{"compound": "AlMe2(OiPr) adsorbed on chlorinated monoclinic HfO2(-111), with 2.3 terminal Cl and 6.9 bridging Cl per nm²", "system": "coverage 0.76 per nm², intact", "method": "r2SCAN+rVV10", "net QTAIM charge of the adsorbate [e]": 0.03, "adsorbate-induced shift of the vacuum level [eV]": 0.16}
{"compound": "HF2⁻-induced splitting of Al(OH)F(H2O)-OAl(OH)2(H2O) (Al2O3 model cluster) at its Al–O bond under aqueous conditions", "system": "plus 3 explicit H2O, etchant conc. 1 M, route beginning with attachment of the incoming group to the metal", "method": "ωB97M-V/SMD//B3LYP-D4", "remark": "this method missed its lab check; includes the metal's uptake of water; the metal may hold too few waters; forms with a further bridge, which can be much lower, were left out", "reactant-complex free energy at 25 °C, referenced to the free reactants [kJ/mol]": -27.9, "relative Gibbs energy of TS1 (Al-F formation, 25 °C, separated reactants taken as zero) [kJ/mol]": -5.0}
{"compound": "bare MgO(100)", "system": "gain peak (mostly the C-H stretch of CH3 bonded to N; the highest in wavenumber of 3 such) in the infrared difference spectrum (after less before, reacting groups only, field normal to the surface, 20 cm-1 line width) of the step SiMe3(NMe2) → SiMe3* + NMe2*, 1.4 nm² cell", "method": "r2SCAN+rVV10", "remark": "such values missed their lab check in r2SCAN+rVV10; the product may have lower forms", "harmonic frequency ω [cm-1]": 3032}
{"compound": "amorphous ZrF4", "system": "reaction Zr* + 4 F* + HI(g) → Zr vacancy + ZrF3I(g) + HF(g) at a top Zr atom (originally bonded to 6 F), 1.39 nm² cell", "method": "ωB97M-V//r2SCAN+rVV10", "remark": "r2SCAN+rVV10 missed its lab check on which materials etch; one site of one small amorphous model", "overall reaction energy per removed atom [eV]": 3.33}
{"compound": "Au at the Cu(111)‖3C-SiC(111) coincidence interface, SiC being Si-terminated", "system": "interfacial solute density of one atom per 0.72 nm², 13:9 surface cells in coincidence at 13.9°, SiC side strained by -1.4% and -1.4%", "method": "r2SCAN meta-GGA", "remark": "not checked against measurements; an idealized interface, with no sites tried inside the SiC; the conductor would break within itself first", "free-surface segregation energy of a substitutional solute in copper, segregated to the Cu fracture surface (negative if bound) [eV]": -0.63}
{"compound": "Cu on In's site with added H near the interface of amorphous HfO2 on amorphous In2O3", "system": "3.2 Å into the amorphous In2O3 from interface 1", "method": "HISS", "remark": "one site in one model; includes a wider rearrangement of the stack; its depth differs with its charge; not checked against measurements", "ΔE of the passivation reaction with H2 molecules as reference, E_F = midgap of a-In2O3 (ΔE < 0 exothermic) [eV]": -2.73}
{"compound": "bare W(110) slab", "system": "O atom (bonded to C and Si) of intact adsorbed Si(OEt)4, at a coverage of 0.88/nm²", "method": "r2SCAN on r2SCAN+rVV10 geometries", "remark": "partly dissociated, with a bond stretched by over 18%; at best metastable, as a reacted form is lower", "ground-state Bader charge of O [e]": -1.38}
{"compound": "CH2CCH(ads) → CH2C(ads) + CH(ads) on Ni2Al3(10-11) with Al termination", "method": "r2SCAN+rVV10//rev-vdW-DF2", "remark": "not checked against measurements", "reaction energy relative to isolated adsorbed species, without coadsorbate interactions [eV]": -0.97}
{"compound": "clean (-111)-oriented monoclinic ZrO2 surface", "system": "Cl atom (in Cl3Si; bonded to Si) of the adsorbed product of the step SiCl3* → SiCl2* + Cl* (earlier: Si2Cl6 dissociates at its bond to SiCl3; SiCl3 = trichlorosilyl), at a coverage of 0.75/nm²", "method": "PBEsol ΔSCF on r2SCAN+rVV10 geometries", "remark": "its lab check passed, but had no case like this; the product may have lower forms", "Cl 2p3/2 core ionization energy (relative to the vacuum level of the surface with no adsorbate, calibrated using one experimental peak) [eV]": 203.85}
{"compound": "reaction Ir(EtCp)(chd)* → Ir(cyclo[C(CHCH3)CHCHCHCH])(chd)* + H* on Ir(111) precovered with 5.6 NH per nm²", "system": "1.61 nm² cell, chd: 1,3-cyclohexadiene", "method": "RPBE//rev-vdW-DF2", "remark": "the barrier may be too high, as the path starts above the reactants' lowest state; counts from the reactant's rearranged layer; the top may be too high, as its layer is in a higher form than the reactant's; the search may have missed a lower arrangement of the layer; it binds differently on the clean surface", "change in transition-state energy from the clean surface, with both energies relative to the gas [eV]": 0.84}
{"compound": "Mo2N (fcc metal with ordered N in half of its octahedral holes)(001) / fcc Rh(111) junction", "system": "stack given from the bottom upwards, 5:15 matched surface cells, coherency strain up to 1.9%, azimuthal misorientation 4° between successive crystals' close-packed rows", "method": "r2SCAN meta-GGA", "remark": "this method missed its lab check; an idealized interface; it has moments that may be an artifact", "interfacial work of adhesion between the Mo2N underlayer and the Rh overlayer [J/m^2]": 3.51}
{"compound": "InGaZnO4", "space_group": "P2/m, No. 10", "system": "N-Zn pair (NO–ZnGa), ordered-cation cell, O site, neighbours 1 Ga + 3 In, d_avg = 2.15 Å, M = 1 μB (q = +3), M = 2 μB (q = +2), metastable at q = +2", "method": "r2SCAN meta-GGA", "remark": "it has rearranged away from the named sites; an unsure charge correction", "configuration coordinate displacement ΔQ for the +3/+2 transition [amu^½ Å]": 3.73, "maximum atomic displacement between charge states +3 and +2 [Å]": 0.20}
{"compound": "amorphous InGaZnO_x (In/Ga/Zn molar ratio 2/1/1)", "system": "mean spectrum of 8 random O atoms, pristine, quenched model 6, 1 eV broadening, energies calibrated against the measured ZnO peak", "method": "r2SCAN with a full core hole", "remark": "such values missed their lab check; a learned potential made the glass", "O K-edge absorption onset at a cross section of 0.25 Mb [eV]": 531.87, "O K-edge absorption centroid position in the 528–548 eV window [eV]": 538.49, "energy position of peak 1 of 2 in the O K-edge X-ray absorption near-edge structure [eV]": 534.2, "position of the 2nd of 2 oxygen K-edge absorption peaks [eV]": 537.7}
{"compound": "amorphous gallium-zinc oxide (2:1 Ga:Zn)", "system": "Ga atom (bonded to 4 O; 3.17 Å from the defect) at interstitial H (charge -1; as a hydroxyl; nearest metals Ga at 2.4 Å, Zn at 2.7 Å, Ga at 2.7 Å, Ga at 3.0 Å and Zn at 3.1 Å)", "method": "LAK on r2SCAN geometries", "remark": "such values missed their lab check; a learned potential made the glass; metals trap two of the electrons", "⁷¹Ga quadrupole coupling constant (C_Q) [MHz]": -22.2}
{"compound": "the reaction SiH3Cl* → SiH2Cl* + H* on Si-terminated NbSi2(10-12) precovered with 3.9 N(CH3)2 per nm²", "system": "1.53 nm² cell", "method": "optB88-vdW//rev-vdW-DF2", "remark": "not checked against measurements; an adsorbed state may be short-lived", "reaction energy relative to isolated adsorbed species, without coadsorbate interactions [eV]": -0.53}
{"compound": "hydroxylated alpha-Al2O3 (0001) carrying 15.3 × 10¹⁴ bridging OH/cm²", "system": "band of the O-H stretch of weakly hydrogen-bonded OH bonded to two Al (the higher in wavenumber of 2 such; one mode per cell) at the reacting site before the step O-SiMe3* + Al2Me6 → O-Al2Me5* + SiMe4 (earlier: SiMe3(NMe2) binds at O-H and loses NMe2 as HNMe2), supercell cross-section 1.4 nm²", "method": "DFT (PBEsol)", "mean internuclear distance r of the bonds taking part in the stretch [Å]": 0.967}
{"compound": "hydroxylated anatase TiO2(001), with 4.7 terminal OH per nm²", "system": "O atom (in C4H10AlO; bonded to C and Al; accepting an H bond from O) of the adsorbed product of the step O-H* + AlMe2(OiPr) → O-AlMe(OiPr)* + CH4, coverage 0.78 per nm²", "method": "r2SCAN ΔSCF on r2SCAN+rVV10 geometries", "remark": "its lab check passed, but had no case like this; the real surface's full reconstruction is left out; the product may have lower forms", "O 1s core ionization energy (relative to the vacuum level of the surface with no adsorbate, calibrated using one experimental peak) [eV]": 536.91, "O 1s CLS relative to the substrate component [eV]": 1.26, "initial-state contribution to the O 1s core-level shift relative to the substrate peak [eV]": -0.39, "final-state (screening) contribution to the O 1s binding energy shift from the substrate line [eV]": 1.65}
{"compound": "amorphous In-Ga-Zn oxide (In:Ga:Zn = 10:1:1)", "system": "O atom (bonded to 3 In; 2.85 Å from the defect) at an O vacancy with one H 2.1 Å away (charge -1; as H on metal; the missing O was bonded to 3 In and 1 Zn; the metals nearest to the vacant site are In at 1.6 Å, In at 1.8 Å, Zn at 2.4 Å, In at 2.8 Å and In at 3.5 Å)", "method": "LAK on r2SCAN geometries", "remark": "such values missed their lab check; a learned potential made the glass; it may ionize in a larger cell; metals trap two of the electrons, and in HSE06 such forms are almost never as stable as charge +1", "¹⁷O quadrupolar coupling constant C_Q [MHz]": 2.56}
{"compound": "adsorbate-free Ni(111) surface", "system": "ordered monolayer of the sulfonic acid C4H10O3S (R-SO3H → RSO3* + ½ H2, R = butyl), 3.85 molecules/nm², 1 per cell", "method": "rev-vdW-DF2", "remark": "this kind of calculation missed its lab check", "monolayer thickness d between the uppermost atoms of the uncoated substrate and of the molecules, neglecting H [Å]": 6.7}
{"compound": "W(001)/o-Hf0.5Zr0.5O2/W(001) capacitor with an excess of 6.0 O/nm²", "system": "Hf atom (bonded to 6 O at 2.02 to 2.71 Å and 1 N at 2.14 Å; bonded to the added N; 3.0 Å into the orthorhombic Hf0.5Zr0.5O2 from the electrode's outer plane that the polarization points away from) at N on O's site (1.3 Å outside the electrode's outer plane that the polarization points away from) in a stack", "method": "LAK ΔSCF on r2SCAN geometries", "remark": "atoms' shifts narrowly missed their lab check; one small model of the interface; the stack has a lower, rebuilt form; the frozen core made Hf's shifts 21% too large in test molecules", "Hf 4f BE shift vs. the same atom without the defect [eV]": -0.36}
{"compound": "ordered AlSb0.5As0.5", "space_group": "P-4m2, No. 115", "system": "W substitutional on Al (WAl), ordered alloy", "method": "DD-RSH-CAM", "zero-phonon line (ZPL) for hole capture at q = 0 [eV]": 0.74, "structural relaxation energy after a defect of charge 0 captures a hole [eV]": 0.23, "avg. phonon energy (h⁺ capture at q = 0) [meV]": 26, "Huang–Rhys factor (lower bound) for hole capture in the 0 charge state": 8.9, "classical activation energy for non-radiative capture of a hole by the defect with charge 0 [eV]": 0.29, "peak photon energy emitted if hole capture by the 0 charge state is radiative [eV]": 0.51}
{"compound": "V_Al near the interface of coherently strained Al0.25Ga0.75N on GaN(0001)", "system": "1.0 Å from interface 2 into the Al0.25Ga0.75N facing the N-polar (000-1) face of GaN, bonded to 4 N", "method": "HSE06 hybrid DFT", "remark": "one site in one model; this method missed its lab check", "trap energy E_T − E_v in GaN band-edge reference, vertical transition -1 → -2 [eV]": 2.38, "reorganisation energy released in charge state -2 after vertical charge transition from -1 [eV]": 0.62, "trap energy E_T − E_v in GaN band-edge reference, vertical transition -2 → -1 [eV]": 1.23, "reorganisation energy released in charge state -1 after vertical charge transition from -2 [eV]": 0.53, "configuration coordinate displacement ΔQ for the -1/-2 transition [amu^½ Å]": 1.8}
{"compound": "fluorine loss from adsorbed SiFI3 (SiFI3* → SiI3* + F*) on the Ni/Si-terminated NiSi(010) slab with bulk axes b < a < c", "method": "harmonic transition-state theory on RPBE//rev-vdW-DF2", "remark": "an adsorbate has partly split; it probably has a faster way to split; only an estimate, as no saddle converged; a reactant or product has no intact minimum", "log₁₀(k_−1/s⁻¹), reverse step, per site with θ = 1 for each reacting adsorbate, T = 300 °C": -0.3}
{"compound": "reaction Pt(MeCp)(CH3)3* + H* → Pt(MeCp)(CH3)2* + CH4* on Pt(111)", "method": "optB88-vdW//rev-vdW-DF2", "remark": "this method puts whole depositions too far uphill; an adsorbate's ring lies on the surface, and has nearly left its metal", "reaction energy relative to isolated adsorbed species, without coadsorbate interactions [eV]": -2.01}
{"compound": "amorphous InGaZnO_x (In/Ga/Zn molar ratio 2/1/3)", "system": "Zn atom (bonded to 4 O at 1.88 to 2.14 Å), quenched, defect-free, sample ID 3", "method": "LAK on r2SCAN geometries", "remark": "such values missed their lab check; a learned potential made the glass", "⁶⁷Zn NQCC (C_Q) [MHz]": -29.4}
{"compound": "the reaction AlH(CH3)2* → AlH(CH3)* + CH3* on Al-terminated RuAl(100) precovered with 22.3 Ru per nm²", "system": "1.07 nm² cell", "method": "r2SCAN+rVV10//rev-vdW-DF2", "remark": "the same calculation in rev-vdW-DF2 missed its lab check on clean surfaces' barriers; a bond is so stretched that an adsorbate may be little more than its pieces; the program warned about an electronic state; the surface itself rearranges; the layer rearranges into a lower form than its reference; the layer has a lower arrangement that the search missed; the layer is metastable; further bonds break past the saddle", "reverse E_a relative to isolated adsorbed products [eV]": 0.53}
{"compound": "F-terminated α-quartz SiO2(0001) (9.7 F/nm²)", "system": "etch step (*O)2SiF2 + HF(g) + NH3(g) → (*O)SiF3 + *OH + NH3(g) (HF breaking the Si-O back bond, with NH3 as the proton's relay), supercell cross-section 1.44 nm²", "method": "HSE06-D3(BJ)//r2SCAN+rVV10 with a ωB97M-V cluster correction", "remark": "not checked against measurements", "E(separated products) − E(separated reactants) [eV]": -0.01, "reaction energy from separated reactants to adsorbed products [eV]": -0.64}
{"compound": "antipolar orthorhombic (Pbca) ZrO2 with N on 3.12% of the anion sites and F on 3.12% of the anion sites", "system": "stress-free, Zr32O60N2F2 cell", "method": "DFT (PBEsol)", "remark": "not checked against measurements", "energy difference from the polar Pca2_1 phase, E − E(Pca2_1) [meV per formula unit]": -12.4}
{"compound": "zincblende GaAs", "system": "S-vacancy pair (SAs–VGa), spin magnetic moments of 1 and 0 μB in charge states -1 and -2, respectively", "method": "HISS", "remark": "such values missed their lab check", "luminescence band width at 0 K for capture of an electron by the defect with charge -1 [eV]": 0.18}
{"compound": "amorphous InGaZnO_x (In/Ga/Zn molar ratio 2/1/2)", "system": "O atom (bonded to 2 Ga and 1 Zn; 2.52 Å from the defect) at an O vacancy (charge +2; the missing O was bonded to 2 In and 1 Zn; nearest metals In at 2.2 Å, In at 2.3 Å, Zn at 2.5 Å, Zn at 2.9 Å and Ga at 3.5 Å)", "method": "HSE06 on r2SCAN geometries", "remark": "such values missed their lab check; a learned potential made the glass", "¹⁷O quadrupolar coupling constant C_Q [MHz]": 5.48}
{"compound": "Al(CH3CH(CH2)CH3)2(acac) adsorbed on Al-terminated NiAl(100)", "system": "acac: acetylacetonate", "method": "rev-vdW-DF2", "minimum adsorbate–surface C–Al distance [Å]": 2.20, "minimum adsorbate–surface O–Al distance [Å]": 1.90, "Al–C bond distance in the adsorbate [Å]": 1.99, "max. C-C bond length (adsorbate) [Å]": 1.54, "largest Al-O bond length inside the adsorbate [Å]": 1.89, "largest C-O bond length inside the adsorbate [Å]": 1.47}
{"compound": "w-AlN", "system": "Ge-vacancy pair (GeAl–VN), spin magnetic moments of 1 and 0 μB in charge states +1 and 0, respectively", "method": "DD-r2SCAN + one-dimensional multiphonon theory with HSE06 coupling", "remark": "other routes probably dominate; such values missed their lab check badly, and real capture can be far faster", "direct multiphonon-emission cross section for conduction-band electron capture at 300 K, q = +1 [cm²]": 2.8e-21}